DFT results

HISS gives Ca$_{4}$AgAu$_{3}$Pb$_{8}$ in I-42m, no. 121 a computed E$_{g}$ of 0.00 eV.
vdW-DF-cx predicts that La$_{2}$Pt$_{2}$Au in P4/mbm, no. 127 has a computed E$_{g}$ of 0.00 eV.
hybrid DFT (HSE06) predicts that CaCuIn in P-62m, no. 189 has a computed E$_{g}$ of 0.00 eV.
hybrid DFT (HSE06) gives the Y$_{3}$CoAl$_{3}$Sn$_{2}$ (10-10) surface in P-62m, no. 189 (d$_{slab}$ = 12.4 Å) a computed E$_{g}$ of 0.00 eV.
DFT (PBEsol) predicts that the YPd$_{2}$ZnGa$_{2}$ (11-20) surface in P-3m1, no. 164 (d$_{slab}$ = 8.5 Å) has a computed E$_{g}$ of 0.00 eV.
GW (G0W0 from r²SCAN) predicts that In$_{2}$Al$_{2}$PSbAs$_{2}$ in Cmm2, no. 35 has a computed E$_{g}$ of 1.16 eV.
hybrid DFT (HSE06) gives the Au$_{4}$Al$_{3}$ (110) surface in I4/mmm, no. 139 (d$_{slab}$ = 9.8 Å) a computed E$_{g}$ of 0.00 eV.
vdW-DF2 gives the (110) surface of lutetium digermanate (Lu$_{2}$Ge$_{2}$O$_{7}$) in C2/m, no. 12 (d$_{slab}$ = 16.1 Å) a computed E$_{g}$ of 3.43 eV.
hybrid DFT (HSE06) predicts that the K$_{2}$CdSnS$_{4}$ (100) surface in I-42m, no. 121 (d$_{slab}$ = 15.4 Å) has a computed E$_{g}$ of 3.36 eV. In experiments on bulk K2CdSnS4 (monoclinic), the band gap is 2.2 eV.
DFT (r2SCAN) gives the (110) surface of Ag7Al3 in Pmm2 (7.1 Å film) a computed E$_{g}$ of 0.00 eV.
DFT-LDA predicts that Cd$_{4}$ZnSeTe$_{4}$ in Cm, no. 8 has a computed E$_{g}$ of 0.39 eV.
hybrid DFT (HSE06) gives the (101) surface of Ta4Nb5Rh in P4/mmm (9.6 Å film) a computed E$_{g}$ of 0.00 eV.
DFT (r2SCAN) predicts that the MgPd$_{2}$ (001) surface in Pnma, no. 62 (d$_{slab}$ = 12.2 Å) has a computed E$_{g}$ of 0.00 eV.
DFT (r2SCAN) predicts that the (11-20) surface of Co3PdNi2 in P3m1 (5.1 Å film) has a computed E$_{g}$ of 0.00 eV.
r²SCAN+D3(BJ) gives HgMg$_{2}$Se$_{2}$Te in P3m1, no. 156 a computed E$_{g}$ of 0.85 eV.
SCAN predicts that the LiMgInO$_{3}$ (010) surface in Imm2, no. 44 (d$_{slab}$ = 4.3 Å) has a computed E$_{g}$ of 2.59 eV.